{"formula": "PO* dissociation to O* and P* on the Ru(10-15) surface", "xc": "r²SCAN+rVV10//rev-vdW-DF2", "remark": "the same calculation in rev-vdW-DF2 missed its lab check", "activation energy (Ea) relative to the adsorbed reactant state [eV]": 0.62}